Computed values

## ZrPtS3Se (space group P3m1), neutral Pt vacancy, 24-atom cell, from the pure elements
r²SCAN+rVV10 results
remark: doubtful: it includes the strain energy of another functional's geometry
ΔE<sub>f</sub>: 3.79 eV

## monoclinic ordered AlP<sub>0.375</sub>As<sub>0.5</sub>Sb<sub>0.125</sub> (space group Pm, monoclinic), neutral V<sub>Sb</sub>, pure-element reservoirs, 64-atom supercell
r2SCAN results
ΔE<sub>f</sub>: 2.77 eV

## trigonal ordered Ta<sub>0.5</sub>Nb<sub>0.5</sub>WSe<sub>4</sub> (space group P3m1, trigonal), neutral V<sub>Se</sub> (site 1 of 8), pure-element reservoirs, 36-atom supercell
HSE06 results
remark: doubtful: it includes the strain energy of another functional's geometry
ΔE<sub>f</sub>: 2.43 eV

## tetragonal AlPd<sub>14</sub>Nb (space group P4/mmm, tetragonal), neutral O<sub>i</sub>, pure-element reservoirs, 32-atom supercell
HSE06 results
remark: doubtful: it includes the strain energy of another functional's geometry
ΔE<sub>f</sub>: 0.20 eV

## tetragonal ordered Mg<sub>0.75</sub>Cd<sub>0.125</sub>Zn<sub>0.125</sub>S (space group P4/mmm, tetragonal), neutral V<sub>Mg</sub> (site 2 of 3), pure-element reservoirs, 32-atom supercell
HSE06 results
remark: doubtful: it includes the strain energy of another functional's geometry
ΔE<sub>f</sub>: 6.10 eV

## tetragonal Mo<sub>5</sub>TiGe<sub>2</sub> (space group P-4m2, tetragonal), neutral Ge<sub>Mo</sub> (next to 2 Ti), pure-element reservoirs, 32-atom supercell
PET-OMat-S (machine-learned potential) results
ΔE<sub>f</sub>: 1.39 eV

## trigonal MoNbCr<sub>2</sub>N<sub>4</sub> (space group P3m1, trigonal), neutral V<sub>Cr</sub> (site 2 of 2), pure-element reservoirs, 32-atom supercell
PBEsol results
ΔE<sub>f</sub>: 0.99 eV

## tetragonal CoFe<sub>8</sub> (space group I4/mmm, tetragonal), neutral Co<sub>Fe</sub> (next to 2 Co and 6 Fe), supercell of 27 atoms, under iron-rich conditions
MACE-MPA-0 (machine-learned potential) results
ΔE<sub>f</sub>: 0.13 eV

## Cr8Ru (space group I4/mmm), neutral C interstitial, 27-atom cell, Ru-rich
PBEsol results
ΔE<sub>f</sub>: 1.50 eV

## triclinic ordered ZnS<sub>0.5</sub>Se<sub>0.5</sub> (space group P1, triclinic), neutral Se<sub>S</sub> (site 2 of 3), pure-element reservoirs, 36-atom supercell
r²SCAN+D4 results
remark: doubtful: it includes the strain energy of another functional's geometry
ΔE<sub>f</sub>: 0.34 eV

## triclinic ordered Ta<sub>0.5</sub>Nb<sub>0.5</sub>VO<sub>5</sub> (space group P1, triclinic), neutral v<sub>O</sub> (site 8 of 10), pure-element reservoirs, 28-atom supercell
PBEsol results
remark: doubtful: it relaxed to a cell whose proportions differ from the given one's by over 8%
ΔE<sub>f</sub>: 2.04 eV

## orthorhombic BiGaSr (space group Pnma, orthorhombic), neutral V<sub>Bi</sub>, pure-element reservoirs, 24-atom supercell
optB88-vdW results
remark: doubtful: it includes the strain energy of another functional's geometry
ΔE<sub>f</sub>: 1.45 eV

## tetragonal Sn<sub>3</sub>AuPt<sub>4</sub>La<sub>2</sub> (space group P-4m2, tetragonal), neutral V<sub>Pt</sub> (site 3 of 3), pure-element reservoirs, 30-atom supercell
PBEsol results
ΔE<sub>f</sub>: 1.39 eV

## orthorhombic AlZnY<sub>2</sub> (space group Amm2, orthorhombic), neutral Zn<sub>Al</sub>, pure-element reservoirs, 24-atom supercell
r²SCAN+D3(BJ) results
ΔE<sub>f</sub>: 0.25 eV

## Ga4AsSb3 (space group P-4m2), neutral Sb-on-Ga antisite (next to 2 As and 2 Sb), 32-atom cell, from the pure elements
N12 results
remark: doubtful: it includes the strain energy of another functional's geometry
ΔE<sub>f</sub>: 1.57 eV

## monoclinic Y<sub>6</sub>As<sub>3</sub>TeS<sub>2</sub> (space group C2/m, monoclinic), neutral V<sub>S</sub>, pure-element reservoirs, 36-atom supercell
HSE06 results
remark: doubtful: it includes the strain energy of another functional's geometry
ΔE<sub>f</sub>: 4.65 eV

## monoclinic Al<sub>7</sub>Ni<sub>2</sub>Co<sub>5</sub> (space group C2/m, monoclinic), neutral Co<sub>Ni</sub>, pure-element reservoirs, 28-atom supercell
HSE06 results
remark: doubtful: it includes the strain energy of another functional's geometry
ΔE<sub>f</sub>: 0.89 eV

## monoclinic Cd<sub>2</sub>PbSe<sub>3</sub> (space group C2/c, monoclinic), neutral V<sub>Cd</sub> (site 1 of 2), pure-element reservoirs, 36-atom supercell
optPBE-vdW results
remark: doubtful: it includes the strain energy of another functional's geometry
ΔE<sub>f</sub>: 1.70 eV

## VPt2Pd6 (space group Fmmm), neutral V-on-Pd antisite (next to 8 Pd, 3 Pt and 1 V), 27-atom cell, from the pure elements
HSE06 results
remark: doubtful: it includes the strain energy of another functional's geometry
ΔE<sub>f</sub>: -0.99 eV

## orthorhombic Al<sub>4</sub>Mo<sub>11</sub>Nb (space group Amm2, orthorhombic), neutral Nb<sub>Mo</sub> (site 1 of 6), pure-element reservoirs, 32-atom supercell
HSE06 results
remark: doubtful: it includes the strain energy of another functional's geometry
ΔE<sub>f</sub>: -0.22 eV

## trigonal Nb<sub>2</sub>CN (space group P3m1, trigonal), neutral V<sub>Nb</sub> (site 2 of 4), pure-element reservoirs, 32-atom supercell
mBEEF results
remark: doubtful: it includes the strain energy of another functional's geometry
ΔE<sub>f</sub>: 2.65 eV

## tetragonal CuPtSrAs<sub>2</sub> (space group P4/nmm, tetragonal), neutral As<sub>i</sub>, pure-element reservoirs, 30-atom supercell
TM results
remark: doubtful: it includes the strain energy of another functional's geometry
ΔE<sub>f</sub>: 1.61 eV

## MgYSc4Se8 (space group R3m), neutral Se vacancy (next to 4 Sc), 28-atom cell, from the pure elements
LAK results
remark: doubtful: it includes the strain energy of another functional's geometry
ΔE<sub>f</sub>: 4.55 eV

## monoclinic Zn<sub>7</sub>Ni<sub>5</sub>Zr (space group C2, monoclinic), neutral V<sub>Zn</sub> (next to 5 Ni, 8 Zn and 1 Zr), pure-element reservoirs, 26-atom supercell
PBEsol results
ΔE<sub>f</sub>: 1.64 eV